First-principles data

Formula  Space group  Theory  V/N [Å³ per atom]
Mn7CuSi13  Cc  DFT-r2SCAN  12.0